Computed values

Mo2C (Pbcn), at 7.5 GPa by CHGNet 0.3.0 (machine-learned potential) (remark: without LO-TO splitting) → highest phonon wavenumber at q = 0 (without LO–TO splitting) 634 cm⁻¹